- transition state for the protolysis reaction WF6 + CH3C(O)OH → W(CH3C(O)O)F5 + HF in the gas phase, singlet path: ωB97X-V W-F distance (breaking bond) 2.68 Å, W-F Mayer bond order (breaking bond) 0.17, H-O distance (breaking bond) 1.57 Å, H-O Mayer bond order (breaking bond) 0.15, W-O distance (forming bond) 1.91 Å, W-O Mayer bond order (forming bond) 1.00
- the gas-phase protolysis WOF4 + CH3SH → WO(CH3S)F3 + HF: ωB97X-D3(BJ) W-F distance (reacting bond in the first reactant) 1.85 Å, W-F Mayer bond order (reacting bond in the first reactant) 1.02, Hirshfeld charge on the W in the first reactant 1.01 e, H-S distance (reacting bond in the second reactant) 1.34 Å, H-S Mayer bond order (reacting bond in the second reactant) 0.98